r²SCAN gives an O atom (bonded to 3 In and 1 Ga; 3.68 Å from the defect) at interstitial H (charge -1; as a hydroxyl; nearest metals In at 2.5 Å, In at 2.7 Å, In at 2.8 Å, Ga at 2.8 Å and Ga at 2.9 Å) in amorphous In-Ga-Zn oxide (In:Ga:Zn = 10:1:1) (remark: not checked against measurements; a learned potential made the glass; it may ionize in a larger cell; metals trap two of the electrons, and in HSE06 such forms are almost never as stable as charge +1; without the cell's charged background, about 0.2 eV higher per unit of positive charge; with the core hole its sign may differ) an initial-state ΔBE(O 1s) vs. the O mean in the defect-free film of 0.02 eV and an initial-state O 1s core-level binding energy shift relative to the same atom in the defect-free structure of -0.28 eV.
HSE predicts that Ca on Ga's site next to Sn on Ga's site in wurtzite GaN in P63mc (charge +1, spin 1/2, about C1 symmetry, nucleus: Ga with 4 N at 1.93 to 1.95 Å, 4.65 Å from the atom with the most spin) has a spin density integrated over the atom's Voronoi cell of 0.004 electrons, an atomic p spin population ρp (PAW sphere) of 0.004 electrons and a d-orbital spin population in the atom's PAW sphere of 0.002 electrons.
B3LYP-D4/C-PCM gives the third intermediate in the aqueous cleavage of the Si-O bond of SiF3-OZr(OH)3 (a cluster model of a silicate of Zr) by HF (3 further explicit waters, etchant at 1 mol/L, associative path; at this point: adduct) a d(Si–O) for the bond to the leaving group of 1.794 angstrom.
DD-RSH-CAM gives a Pd interstitial defect in Si2CN4 in Aea2 (remark: a lower state may be missing; less sure for a partly filled d or f shell; this method missed its lab check) a charge-state transition level (2+/+) referenced to the VBM of 1.31 eV, a charge-state transition level (2+/+) under the CBM of 6.15 eV, a charge-state transition level (+/0) referenced to the VBM of 3.76 eV and a donor ionization energy (+/0) of 3.70 eV.
RPBE on rescaled r2SCAN geometries gives PdSi in Pnma a bulk DOS at the Fermi level of 0.273 states/(eV atom).
optB88-vdW//rev-vdW-DF2 gives the reaction Rh(Me-amd)(CO)2(g) + AlH3(N(CH3)3)(g) → Rh(s) + AlH2(Me-amd)(g) + N(CH3)3(g) + 2 CO(g) + 1/2 H2(g) (Me-amd: N,N'-dimethylacetamidinate) (remark: this method missed its lab check, putting depositions too far uphill) an electronic reaction energy ΔEr of 0.48 eV, a ΔrG at 200 °C, pi = 1 bar for every gas of -1.34 eV, a ΔrG at 300 °C, pi = 1 bar for every gas of -1.68 eV and a ΔrG at 400 °C, pi = 1 bar for every gas of -2.01 eV.
LAK on r2SCAN geometries predicts that an O atom (bonded to 2 In and 2 Zn; 3.10 Å from the defect) at an O vacancy holding one H (charge +1; as H on metal; the missing O was bonded to 1 In and 2 Ga; nearest metals Ga at 1.7 Å, Ga at 2.2 Å, In at 2.3 Å, In at 3.0 Å and Zn at 3.4 Å) in a-InGaZnO (In:Ga:Zn = 2:1:1) (remark: such values missed their lab check; a learned potential made the glass) has an oxygen-17 quadrupolar coupling C_Q of 3.18 MHz.
optB88-vdW//rev-vdW-DF2 predicts that the dissociation of adsorbed HCHO into CH2* and O* on Ru(0001) bearing 1.3 2,3-dimethyl-1,3-butadiene per nm² (1.59 nm² cell, dmbd: 2,3-dimethylbutadiene) (remark: the same calculation in rev-vdW-DF2 missed its lab check on clean surfaces' barriers; any barrier to entering the layer is left out) has a transition-state energy relative to the gas-phase reactant of -0.59 eV.
r2SCAN ΔSCF on r2SCAN+rVV10 geometries gives a C atom (in C4H10AlO; bonded to 3 H and C; one of 2 alike) of the adsorbed product of the step AlMe2(OiPr) → AlMe(OiPr)* + Me* on clean β-Si3N4(0001) surface (adsorbed at an areal density of 0.67/nm²) (remark: its lab check passed, but had no case like this; the surface is metastable, as it has a lower form; the product may have lower forms) a C 1s core ionization energy (relative to the vacuum level of the surface with no adsorbate, calibrated using one experimental peak) of 290.62 eV.
GGA-PBEsol predicts that Pd_i diffusion in cuprite (Cu2O) (path: the lowest for long-range travel, charge 0) (remark: a rival form or path lies close; not checked against measurements) has a pressure derivative of the migration barrier, dE_m/dP of 0.2 Å^3, a rate of change of the diffusion barrier with equibiaxial tensile strain in the (001) plane, lowest value over orientations of -61 meV/%, a dE_m/dε for in-plane biaxial strain, (001) plane (ε > 0 in tension, max. over orientations) of 31 meV/%, a smallest signed change in migration barrier per unit tensile strain over all orientations, uniaxial stress along [110] of -75 meV/% and a largest (most positive) strain coefficient of the migration energy among orientations, under uniaxial tension along [110] of 58 meV/%.
HSE06 on r2SCAN geometries gives an H atom (of a hydroxyl; nearest O at 0.978 and 2.09 Å; its O has In at 2.19 Å (which has 5 O), In at 2.28 Å (6 O), In at 2.32 Å (5 O)) at interstitial H (charge -1; as a hydroxyl; nearest metals In at 2.4 Å, In at 2.7 Å, In at 2.7 Å, In at 3.3 Å and In at 3.4 Å) in amorphous In-Zn oxide (In:Zn = 2:1) (remark: such values missed their lab check, which had only other elements; a learned potential made the glass; it may ionize in a larger cell; metals trap two of the electrons, and in HSE06 such forms are almost never as stable as charge +1) a ²H NMR quadrupolar coupling parameter C_Q of 0.265 MHz and an asymmetry parameter of the nuclear quadrupole interaction of 0.04.
PW6B95-D3(BJ)//ωB97X-D3(BJ) gives the vapor-phase ligand metathesis of Mo(CH3)3F3 with Al(CH3)3 giving Mo(CH3)4F2 and Al(CH3)2F (remark: not checked against measurements) an enthalpy of reaction at 298 K of -80.4 kJ/mol.